First-principles data

| compound | space group | system | theory | result |
|---|---|---|---|---|
| tetragonal AgCd<sub>8</sub>Zn<sub>7</sub>Sn<sub>16</sub>Sb<sub>32</sub> | P-4 | - | r2SCAN+rVV10 | net magnetic moment μ 0.00 μB per atom |
| cubic Sc<sub>2</sub>RuRh | Fm-3m | (331) facet | r2SCAN | work function Φ 3.80 eV |
| tetragonal Ca<sub>3</sub>BN<sub>3</sub> | P4/mmm | - | r2SCAN+rVV10 | calculated density 2.85 g/cm³; formation energy with respect to competing phases -61 meV atom⁻¹; cohesive energy per atom 5.22 eV atom⁻¹ |
| D019 WIr3 | P63/mmc | (10-13) surface | r2SCAN+rVV10 | surface energy σ 3.63 J m-2 |
| Cd2Sn2AsP3 | C2 | - | HSE06 | calculated bandgap energy 0.91 eV |
| orthorhombic La<sub>2</sub>Te<sub>2</sub>S | Cmc2<sub>1</sub> | - | r2SCAN+rVV10 | bulk modulus 51 GPa |
| Sr3InO | Pm-3m | (110) surface | r2SCAN | surface energy σ 0.67 J m-2 |
| Ag16Hg8NiSi7O32 | P1 | - | r2SCAN | volume per atom 14.3 Å^3/atom |